Simulation summary

fifth intermediate in the aqueous cleavage of the Si-N bond of Si(NH2)2F-NHSiH3 (a cluster model of silicon nitride) by HF2⁻, 4 further explicit waters, etchant at 1 mol/L, associative path; at this point: adduct
functional: B3LYP-D4/C-PCM
Si–N distance to the leaving group: 2.047 Å

wurtzite GaN with 8.33% Sc on the cation sublattice, (0001) film, in-plane biaxial strain 0%, a single quasi-random Ga<sub>44</sub>Sc<sub>4</sub>N<sub>48</sub> configuration
functional: r²SCAN+rVV10
average QTAIM atomic charge of Ga: 1.66 e
average QTAIM atomic charge of Sc: 1.90 e
average QTAIM atomic charge of N: -1.68 e

amorphous In-Ga-Zn oxide (In:Ga:Zn = 1:2:1), Ga atom (bonded to 5 O at 1.85 to 2.05 Å), defect-free, quenched sample 4
functional: r²SCAN
remark: such values missed their lab check; a learned potential made the glass
⁷¹Ga NMR quadrupolar coupling parameter C_Q: 16.5 MHz
η (EFG): 0.87

electron-impact ion-pair formation from gas-phase RuOCl<sub>4</sub> giving RuOCl<sub>3</sub>⁺ and Cl⁻
functional: CCSD(T)//ωB97X-D3(BJ)
remark: not checked against measurements; some of this molecule's thresholds have a large triples correction
thermochemical threshold E<sub>th</sub>(0 K): 7.88 eV

a-In–Ga–Zn–O with cation ratio In:Ga:Zn = 10:1:1, O atom (neighbours In at 2.06 Å (which has 5 O), In at 2.11 Å (5 O), In at 2.11 Å (6 O); 2.98 Å from the defect) at an O vacancy holding one H (charge +1; as H on metal; the missing O was bonded to 4 In; nearest metals In at 2.1 Å, In at 2.2 Å, In at 2.3 Å, In at 2.6 Å and In at 3.5 Å)
functional: r²SCAN
remark: not checked against measurements; a learned potential made the glass; without the cell's charged background, about 0.2 eV higher per unit of positive charge; with the core hole its sign may differ
ΔE<sub>B</sub>(O 1s, initial state) with respect to the pristine-film O average: 0.02 eV
O 1s binding energy shift without final-state effects, relative to the same atom in the absence of the defect: 0.55 eV

non-crystalline HfO<sub>2</sub>, reaction Hf-O + CH3OH → Hf-OCH3 + H-O of one molecule with one Hf-O bond, reactant complex, one representative bond of original length 2.2 Å between the attacked Hf (bound to 8 O) and the leaving O (bound to 3 Hf, at 103° and 144° to the bond)
functional: r²SCAN+rVV10
remark: a learned potential made the glass; other bonds change too
attacked-Hf Bader charge: 2.68 e
partial charge (Bader) on the leaving O: -1.31 e
AIM charge on the oxygen atom from the reactant molecule: -1.25 e
QTAIM charge of the transferred H atom: 0.65 e

TiClI⁻ + Cl dissociation channel of electron attachment to an isolated TiCl<sub>2</sub>I molecule
functional: B2GP-PLYP-D3(BJ)//ωB97X-D3(BJ)
remark: not checked against measurements; a ground state's spin is unsure
thermochemical threshold E<sub>th</sub>(0 K): 3.05 eV

low-cristobalite SiO<sub>2</sub> (101) facet carrying trimethylsilyloxy groups at 2.4/nm² and OH at 2.4/nm², Al atom (bonded to O and 2 C, and to O of the surface) of intact adsorbed AlMe2(OiPr), at a coverage of 0.61/nm²
functional: HSE06 ΔSCF on r²SCAN+rVV10 geometries
remark: not checked against measurements; one of several forms of this termination
ΔE<sub>b</sub>(Al 2p3/2) relative to the Al site with bonds to O and 2 C in an isolated Me2Al(OiPr) molecule: -1.94 eV

gas-phase dissociative electron attachment e⁻ + Zr(MeCp)2(OMe) → Zr(MeCp)2 + OCH3⁻
functional: ωB97M-V//ωB97X-D3(BJ)
remark: not checked against measurements
thermochemical threshold E<sub>th</sub>(0 K): 3.34 eV

2H-tungsten(IV) sulfide, hydrogen at an interstitial site (H<sub>i</sub>), 2H polytype, at the measured lattice, charge +1, D3h symmetry, local vibrational mode: the 3rd highest of 3, mostly of atoms other than the defect's H, in a phonon gap
functional: r²SCAN
mode KE fraction on one W at 1.85 Å from defect H (max. of 3 values): 0.23
2nd highest kinetic energy distribution (KED) fraction among the 3 tungsten atoms 1.85 Å from the defect's hydrogen: 0.23
fraction of the mode's kinetic energy on a W atom 1.85 Å from the defect's H atom (3rd largest fraction among 3 such atoms): 0.22

gas-phase dissociative electron attachment e⁻ + EtCpH → C5H5 (SMILES [C]1=CC=CC1) + C2H5⁻, parent molecule: 1-ethylcyclopentadiene
functional: B2GP-PLYP-D3(BJ)//ωB97X-D3(BJ)
remark: not checked against measurements
thermochemical threshold E<sub>th</sub>(0 K): 4.86 eV

a-In–Ga–Zn–O with cation ratio In:Ga:Zn = 2:1:1, O atom (bonded to 2 In and 1 Ga; 3.24 Å from the defect) at an O vacancy (charge 0; the missing O was bonded to 1 In, 1 Ga and 1 Zn; nearest metals Ga at 1.4 Å, In at 1.8 Å, Zn at 2.0 Å, In at 3.6 Å and In at 3.8 Å)
functional: HSE06 on r²SCAN geometries
remark: such values missed their lab check; a learned potential made the glass
¹⁷O quadrupole coupling C_Q (eQV_zz/h): 5.07 MHz

bare Si(100) slab with p(2×2) dimer buckling, C atom (in CH3; bonded to 3 H, and to Si of the surface) of reacted GaMe3 (split into C2H6Ga (on Si) and CH3 (on Si)), at a coverage of 0.85/nm²
functional: PBEsol ΔSCF on r²SCAN+rVV10 geometries
remark: not checked against measurements; other products may be lower
chemical shift ΔE<sub>b</sub> of the C 1s core level relative to C with 3 H and one Ga as bonded neighbours in an isolated Ga(CH3)3 molecule: -0.81 eV

β-Si3N4(0001) with 6.0 NH2 and 6.0 NH per nm², etch step (*N)2SiF2 + HCOOH(g) → (*N)SiF2(OCHO) + *NH (HCOOH breaking the Si-N back bond; once the site has reacted with 1 HF; the site also has a dative bond to *NH2), 1.50 nm² cell
functional: r²SCAN+rVV10
Si-O distance at the transition state (a bond that the reaction forms): 2.30 Å
N-H distance at the transition state (a bond that the reaction forms): 1.66 Å
oxygen–hydrogen separation in the transition state for the bond that breaks: 1.03 Å
silicon–nitrogen separation in the transition state for the bond that breaks: 2.04 Å

amorphous TiO<sub>2</sub> surface with an OH density of 4.1 nm⁻², H2O adsorbed on a full inhibitor layer of butanethiol (bound by BuSH + OH* → C4H9S* + H2O; 2.7 per nm²), A = 1.46 nm² per cell
functional: HSE06-D3(BJ)//r²SCAN+rVV10
remark: r2SCAN+rVV10 missed its lab check on layers' densities and losses; one patch of a glass that a learned potential made
E<sub>ads</sub> of the molecule (negative = bound): -0.73 eV

gas-phase electron-impact dissociative ionization e + NFBr → NF⁺ + Br + 2e
functional: PBE0-D3(BJ)//ωB97X-D3(BJ)
remark: not checked against measurements
thermochemical threshold E<sub>th</sub>(0 K): 13.92 eV